Computed values

With r²SCAN, we obtain for Ca3Y3ScS8 (R-3m) an yttrium 4d occupation number per atom of 2.0, a scandium 3d occupation number per atom of 1.7, a sulfur 3p occupation number per atom of 5.0 and a normalized first moment of the occupied S 3p projected density of states about EF of -4.64 eV.

Calculations on Ca2HoSbO6 (R3, rhombohedral) with r2SCAN shifted to the HSE06 gap yield a no(589 nm) of 1.89 and a nc(589 nm) of 1.87.

With r²SCAN, we obtain for Hg3SnH4 (P-1, triclinic) an interband imaginary permittivity ε″ at 0.5 eV of 52, an interband imaginary permittivity ε″ at 0.75 eV of 40, an interband imaginary permittivity ε″ at 1 eV of 28, an interband imaginary permittivity ε″ at 1.25 eV of 16, an interband imaginary permittivity ε″ at 1.5 eV of 11 and an interband imaginary permittivity ε″ at 2 eV of 5.1.

Calculations on CsCl-type PrMg with r²SCAN yield an elastic stiffness constant C11 of 51.7 GPa, an elastic stiffness constant C12 of 30.6 GPa and an elastic stiffness constant C44 of 38.4 GPa.

Calculations on KLiPaSe3 (Cmcm, orthorhombic) with r2SCAN+rVV10 yield a formation energy relative to the convex hull of 0.0 meV/atom, a crystal binding energy relative to isolated atoms of 4.53 eV per atom, a theoretical density of 5.20 g/cm³ and a formation energy with SOC of -1.607 eV per atom.

With r2SCAN+U, we obtain for FeGaSbO6 (C2/c) a Fe-projected spin moment magnitude from a calculation with spin-orbit coupling of 4.03 μ_B and a total spin magnetic moment with spin-orbit coupling of 1.00 μB per formula unit.

Calculations on AgGaAl2 (P4/mmm, tetragonal) with r²SCAN yield a heat of formation of 0.06 eV per atom.

With r²SCAN, we obtain for CaMg5Au2 (Immm, orthorhombic) an elastic stiffness constant C44 of 15.5 GPa, an elastic stiffness constant C55 of 33.4 GPa and an elastic stiffness constant C66 of 34.4 GPa.

Calculations on Sc5MgZn6 (Immm, orthorhombic) with r²SCAN yield a Fermi-level density of states of 0.59 per eV per atom.

Calculations on Hf3RuAl3Ge2 (P-62m) with r²SCAN yield an Al quadrupolar coupling magnitude of 9.68 MHz, a highest zero-field quadrupole resonance frequency of the Al nuclei of 2.81 MHz, a Vzz(Ge) of -4.78 ×10²¹ V/m², a quadrupole asymmetry parameter for germanium of 0.00, a Ge quadrupolar coupling magnitude of 22.7 MHz and a highest zero-field quadrupole resonance frequency of the Ge nuclei of 3.78 MHz.

With r²SCAN, we obtain for Y4Pt3Ag (Pm, monoclinic) an interband imaginary permittivity ε″ at 3 eV of 11 and an interband imaginary permittivity ε″ at 5 eV of 7.3.

Calculations on Ca2RhPdZn (Imm2, orthorhombic) with r²SCAN yield an average Ca Bader charge of 1.33 e, an average Rh Bader charge of -1.34 e, an average Pd Bader charge of -1.20 e and an average Zn Bader charge of -0.12 e.

With r²SCAN, we obtain for BaScPd2 (P4/mmm, tetragonal) an average Ba Bader charge of 1.04 e, an average Sc Bader charge of 1.62 e and an average Pd Bader charge of -1.33 e.

Calculations on CsPmCdTe3 (Cmcm, orthorhombic) with r2SCAN+rVV10 shifted to the HSE06 gap yield an a-axis refractive index at 589 nm of 2.99, a refractive index n along [010] at λ = 589 nm of 2.68 and a nc(589 nm) of 2.91.

Calculations on Na3PTe4 (I-43m, cubic) with r2SCAN+rVV10 yield a P 3p projected DOS at the Fermi level (states/eV per P atom) of 0.001, a Te 5s projected DOS at the Fermi level (states/eV per Te atom) of 0.00 and a Te 5p projected DOS at the Fermi level (states/eV per Te atom) of 0.088.

With r2SCAN+rVV10, we obtain for GeSF2 (Pnna, orthorhombic) a fluorine 2p occupation number per atom of 5.5 and a centre of gravity of the occupied F 2p states with respect to the top of the valence band of -4.06 eV.

Calculations on Fe2P2O7 (C2/m) with r2SCAN+U yield a closest P–O contact distance of 1.51 angstrom and a closest Fe–O contact distance of 1.93 angstrom.

With r2SCAN+rVV10, we obtain for CuIn2Te4 (C2/m) a ρλ figure of merit along the worst transport axis of 277 ×10⁻¹⁶ Ω m².

Calculations on BaBiAuSe3 (P21/m, monoclinic) with r2SCAN+rVV10 yield a V/N of 28.4 Å³/atom.

With r2SCAN+rVV10, we obtain for SbOSe (C2, monoclinic) a B/G of 1.72, a longitudinal wave speed cL of 2.66 km s⁻¹, a shear-wave speed cs of 1.52 km s⁻¹, a mean sound speed of 1.69 km s⁻¹, a Debye temperature of 182 K and an amorphous limit of the lattice thermal conductivity of 0.41 W/(m·K).

Calculations on AgScCr2O8·2H2O (P-1, triclinic) with r²SCAN yield a hydrostatic pressure coefficient of the energy gap of -77.7 meV/GPa, a theoretical slope of Eg versus the natural logarithm of volume of 3.61 eV, a theoretical direct band gap deformation potential ∂Eg,dir/∂ln V of 3.90 eV and an incompressibility K of 46.5 GPa.

Calculations on Ca2Ir2Ga3Sn (Cm, monoclinic) with r²SCAN yield a Vzz(Sn) of 12.5 ×10²¹ V/m² and a quadrupole asymmetry parameter for tin of 0.07.

Calculations on Rb2GdErS4 (P-3m1) with r2SCAN+rVV10 yield an electron effective mass of 0.68 m_e.

Calculations on BaZn3Al2 (Cmcm, orthorhombic) with r²SCAN yield a ρλ figure of merit along the worst transport axis of 31.4 ×10⁻¹⁶ Ω m².

Calculations on NbFeCoAl (F-43m, cubic) with r²SCAN yield a R(450 nm) of 55 %, a R(550 nm) of 53 %, a R(633 nm) of 51 % and a R(650 nm) of 51 %.

Calculations on CH4FMgNa3O7P2 (P21/m, monoclinic) with r2SCAN+rVV10 yield an electron effective mass along the b axis of 0.48 m_e, a me* at 9° from the (100) plane normal of 0.56 m_e and an electron mass 9° off the c-axis of 0.57 m_e.

Calculations on Co2NiZnC (P4/mmm, tetragonal) with r²SCAN yield a bare intraband plasma frequency ħω_p of 1.54 eV, a minimum Drude plasma frequency over polarization directions of 1.35 eV, a lowest plasmon energy of 16.51 eV, a negative of the ratio of the real to the imaginary part of the permittivity at 633 nm of 0.25, an αs (opaque sample) of 45 % and a visible transmittance T_vis at a film thickness of 10 nm of 29 %.

Calculations on NbWMn4 (F-43m, cubic) with r²SCAN yield a bare intraband plasma frequency ħω_p of 1.70 eV, a lowest plasmon energy of 19.58 eV, an αs (opaque sample) of 40 %, a visible transmittance T_vis at a film thickness of 10 nm of 16 % and an average interband ε₂ between 800 and 2500 nm of 48.

With r2SCAN+rVV10, we obtain for C10H4N2S6 (P-1) a modulus of rigidity of 8.9 GPa, an elastic modulus (E) of 22.3 GPa, a Poisson's ratio ν of 0.25, a theoretical density of 1.88 g/cm³, an incompressibility K of 12.8 GPa and an elastic anisotropy index Aᵁ of 3.2.

Calculations on Ba2WMoO8 (I-4, tetragonal) with HSE06 yield a theoretical band gap of 5.69 eV.

With r²SCAN, we obtain for Hf2CuAs (P21/m, monoclinic) an As quadrupolar coupling magnitude of 22.0 MHz and a highest zero-field quadrupole resonance frequency of the As nuclei of 11.1 MHz.

Calculations on Ti5TaIn4 (P4/mmm, tetragonal) with r²SCAN yield a mean Bader atomic volume of titanium of 13.6 Å^3, a mean Bader atomic volume of tantalum of 24.0 Å^3 and a mean Bader atomic volume of indium of 24.5 Å^3.